Calculated properties

Formula	Space group	Functional	Remark	Mixing energy relative to Ir3Ni4 and Ir3Fe4 in the I4/mmm structure [meV atom⁻¹]
Ir3Fe2Ni2	Cmcm	r²SCAN	doubtful	-41.13